Crystal, Symmetry, System, Theory, Remark, Result
BaMg2SbBi, P3m1, -, r²SCAN, -, C13 20.64 GPa; C33 69.52 GPa; C44 28.28 GPa; VRH Poisson's ratio 0.221; polycrystalline longitudinal elastic wave velocity v_l 3.746 km s⁻¹; v_t (polycrystal) 2.241 km s⁻¹
MoNb2CN2, I4/mmm, -, PBEsol, -, mean density of states in a window of roughly ±0.2 eV centred on E_F 0.502 states/eV per atom
TiZrB2, Amm2, -, HSE06, -, mean density of states in a window of roughly ±0.2 eV centred on E_F 0.428 states/eV per atom; average electron speed at the Fermi level 4.845 10⁵ m/s
ScGaAl2N4, P2/m, -, HSE06, -, calculated band gap 2.95 eV
Mg4Nb2PdAu5, I4/mmm, -, PBEsol, -, cell volume per atom 16.8 Å^3/atom
Ga3Al2P4Sb, R3m, -, r²SCAN, -, direction-averaged hole mass m_h (harmonic mean) 0.222 mₑ
Ti2Sn, I4/mmm, cell parameters taken from Hf2Sn, HSE06, -, softest optical mode frequency at q = 0 (negative if unstable) 120.1 1/cm
Ti2TaAl3, Cmmm, -, OFR2, -, cell volume per atom 16.0 Å^3/atom
CaZrCo2, P4/mmm, cell parameters taken from CaZrIr2, r²SCAN, without LO-TO splitting, highest-frequency Γ mode without LO–TO splitting 211 1/cm
ZrNbAl4, P6/mmm, -, HISS+SOC, -, calculated band gap 0.00 eV
CsKAuBi, Ama2, -, GAM, doubtful: it includes the strain energy of another functional's geometry, E_f -0.30 eV atom⁻¹
Ca2TeF2, I4/mmm, on the lattice of Sr2TeF2, r²SCAN, -, average nearest-neighbor distance ⟨d_NN⟩ 2.670 Å; mean distance d_avg of the 4 nearest atoms from the Ca site 2.444 Å